compound  symmetry  case  method  remark  result  observed
Li₄NCl  R3̄m, rhombohedral  -1% (0001) biaxial strain  DFT-PBEsol  -  volume 12.1 Å³ per atom  -
PtNiCu₂ intermetallic  C2/m, monoclinic  -  RPBE  -  theoretical band gap 0.00 eV  -
Ti₂GaAl intermetallic  Cmmm, orthorhombic  +0.75% (100) biaxial strain  DFT-PBE  -  density of states within about 0.2 eV of the Fermi level 0.828 states/eV per atom; mean Fermi velocity 3.271 10⁵ m/s; energy relative to the unstrained cell 1.193 meV/atom; mean in-plane stress, positive in tension 1.609 GPa  -
platinum nickel germanide (PtNiGe)  I4̄m2, tetragonal  -  SevenNet-l3i5 (machine-learned potential)  -  formation energy -0.29 eV per atom  -
scandium lanthanum oxide (ScLaO₃)  R3c, rhombohedral  -  vdW-DF-C09  doubtful  electron effective mass 1.07 electron masses  -
Pb₂Cs₂Br₃I₃  Cmmm, orthorhombic  +1.5% (010) biaxial strain  SevenNet-0 (machine-learned potential)  -  volume 49.2 Å³ per atom  -
PbAl2HfO6  P4/mmm  -  rev-vdW-DF2  -  electron effective mass 0.52 electron masses  -
tetragonal PbTiO3  P4mm  +2.4% uniaxial strain along [100]  DFT-PBE  -  static dielectric constant 38.1  unstrained PbTiO3 (tetragonal perovskite, P4mm): static permittivity = 200 (298 K)
elemental silicon-III  -  at 1.5 GPa  SCC-DFTB (tight binding)  -  lowest optical phonon at the zone centre (negative if imaginary) 168.8 cm⁻¹  -
Ba2HfZrO6  P4/mmm  -  DFT-r2SCAN  -  theoretical band gap 3.83 eV  -
La2TaNbO8  C2  -0.75% biaxial strain in the (100) plane  DFT-r2SCAN  -  longest distance from Ta to its first shell of neighbours 1.940 Å; strain normal to the (100) plane 0.620 %  -
Ga₂NP  P6̄m2, hexagonal  -  rVV10  -  theoretical band gap 0.00 eV  -
AuCuSnBi  P3m1  -  PET-OMat-S (machine-learned potential)  without LO-TO splitting  highest zone-center phonon 187 cm⁻¹  -
TiPdCo2Si4  Pm  at 8 GPa  DFT-PBEsol  -  volume 12.1 Å³ per atom  -
In3GaP4  P-43m  -2% uniaxial strain along [111]  DFT-PBEsol  -  volume 23.7 Å³ per atom  -
GaInSeTe  P6̄m2, hexagonal  -  PBE+D3(BJ)  -  formation energy -0.39 eV per atom  -
Sc2GaAl3N6  Cm  -0.5% uniaxial strain along [100]  DFT-PBEsol  -  lattice constant a 13.14 Å; lattice constant b 2.999 Å; lattice constant c 5.955 Å; density 4.723 g/cm³; mean distance to the nearest neighbour 2.057 Å; shortest distance from Sc to its first shell of neighbours 2.120 Å  -
bismuth indium telluride (BiInTe₃)  -  2D slab  rSCAN  -  theoretical smallest direct gap 0.623 eV  -
Al₂PAs  P3m1, trigonal  -4.5% (112̄0) biaxial strain  DFT-PBEsol  -  theoretical smallest direct gap 1.258 eV  -
AlB2N3  Amm2  at 3 GPa  HSE06@PBE  -  theoretical smallest direct gap 3.722 eV  -
LaAu2Si2  I4/mmm  -  WC  -  density of states within about 0.2 eV of the Fermi level 0.275 states/eV per atom  -
alpha-tungsten diphosphide  -  under +4.5% shear between [010] and [001]  DFT-r2SCAN  -  mean distance to the nearest neighbour 2.382 Å; shortest distance from P to its first shell of neighbours 2.189 Å; longest distance from P to its first shell of neighbours 2.786 Å  -
AgInSSe  R3m  -  DFT-PBEsol  -  volume 20.4 Å³ per atom  -
Mn₃B₂TiO₈  Pmc2₁, orthorhombic  -  PBE+U  -  magnetic moment 0.36 μB per atom  -